DFT results

Formula, Case, Functional, Remark, ⁷¹Ga C_Q [MHz], EFG asymmetry parameter η
a-In–Ga–Zn–O with cation ratio In:Ga:Zn = 2:1:2, "Ga atom (bonded to 5 O; 3.86 Å from the defect) at interstitial H (charge -1; as a hydroxyl; nearest metals In at 2.6 Å, In at 2.6 Å, Zn at 2.8 Å, In at 2.9 Å and Zn at 3.1 Å)", r2SCAN, "such values missed their lab check; a learned potential made the glass; it may ionize in a larger cell; metals trap two of the electrons, and in HSE06 such forms are almost never as stable as charge +1", 12.9, 0.66